{"formula": "wurtzite GaN", "sg": "P63mc", "case": "In on Ga's site next to Mn on Ga's site, charge 0, spin 2, about Cs symmetry, nucleus: Mn with 4 N at 1.92 to 2.03 Å, part of the defect and with the most spin", "xc": "HSE06", "remark": "transition-metal guests' couplings missed their lab check; the orbital term is left out, and may be large", "⁵⁵Mn principal hyperfine coupling constant of smallest magnitude [MHz]": -55.0, "⁵⁵Mn A-tensor principal component (middle by magnitude) [MHz]": -108, "A(⁵⁵Mn) principal value of largest magnitude [MHz]": -129, "contact hyperfine coupling of manganese-55 arising from core spin polarization [MHz]": -234}